Compound & System & Functional & Remark & Result \\
\hline
the gas-phase ion-pair formation e⁻ + Nb(OH) → Nb⁺ + OH⁻ + e⁻ & - & ωB97M-V//ωB97X-D3(BJ) & not checked against measurements; an atom's spin-orbit lowering may be too small & minimum energy thermochemically required for the reaction at 0 K 9.59 eV \\
amorphous mixed oxide of indium, gallium and zinc in the atomic proportions 2:2:1 & Ga atom (neighbours O at 1.84, 1.85, 1.86 and 1.89 Å; nearest metal Ga at 2.97 Å; 2.32 Å from the defect) at interstitial H (charge +1; as a hydroxyl; nearest metals Ga at 2.3 Å, Zn at 2.6 Å, Ga at 2.9 Å, In at 3.1 Å and Ga at 3.2 Å) & LAK ΔSCF on r2SCAN geometries & not checked against measurements; a learned potential made the glass; includes a lasting rearrangement of the glass; without the cell's charged background, about 0.2 eV higher per unit of positive charge & Ga 2p core-level shift (CLS) from the mean Ga binding energy in the pristine film 0.43 eV \\
amorphous mixed oxide of indium, gallium and zinc in the atomic proportions 1:3:2 & Zn atom (bonded to 4 O; 2.70 Å from the defect) at an O vacancy (charge 0; the missing O was bonded to 2 In and 1 Ga; nearest metals Ga at 1.6 Å, In at 1.7 Å, In at 2.2 Å, Zn at 2.7 Å and Ga at 2.7 Å) & LAK on r2SCAN geometries & such values missed their lab check; a learned potential made the glass; the sign means little, as η is near 1 & ⁶⁷Zn NMR quadrupolar coupling parameter C_Q 21.8 MHz \\
interstitial oxygen in amorphous indium gallium oxide (In:Ga = 1:2) & Fermi level at the CBM, chemical potential set by ½O$_2$, site forming a peroxide-type O–O dimer in the 0 charge state, with Ga neighbors at 1.90 and 2.05 Å from one atom and 1.97 and 2.01 Å from the other & DD-PBE0 & a learned potential made the glass; not checked against measurements, and a related check on crystals missed; one site in one model & E$_f$ (q = -2) -2.35 eV \\
a shorted capacitor of wurtzite AlN (0001) between Re(0001) electrodes & 8 cation planes thick, hcp Re strained to fit the film, abrupt single-domain model & self-consistent HSE06 on r2SCAN+rVV10 geometries & not checked against measurements; a hybrid is unreliable in the metal & normal component of the electric field within the film (negative if directed against the polarisation) 0.8 MV/cm \\
HfF$_4$(100) surface & reaction Hf* + 4 F* + Sn(acac)2(g) → Hf vacancy + HfF3(acac)(g) + SnF(acac)(g) at a top Hf atom (originally bonded to 6 F), 1.52 nm² surface cell & rev-vdW-DF2//r2SCAN+rVV10 & r2SCAN+rVV10 missed its lab check on which materials etch & overall energy of reaction per atom etched 2.25 eV \\
boron-doped wurtzite Al$_{0.67}$Sc$_{0.33}$N (8.33% of cation sites) & (0001) film, equibiaxial strain -3%, one SQS realization, cell contents Al$_{28}$Sc$_{16}$B$_4$N$_{48}$ & r2SCAN+rVV10 & - & effective coordination number around N 3.1; average bond length l$_{av}$ of N 1.823 Å \\
Al$_2$O$_3$ & Al PKA, corundum-type, 6-fold O coordination, 190-atom cell, T = 0 K, single 88.7 eV recoil event along [1 -0.1 -0.9 0.02], 42° from the vector to a bonded neighbor, aimed to pass 0.5 Å from the Al atom 2.8 Å ahead & PBEsol on r2SCAN geometries & not checked against measurements & max. PE over trajectory frames (perfect lattice taken as zero) 57.83 eV \\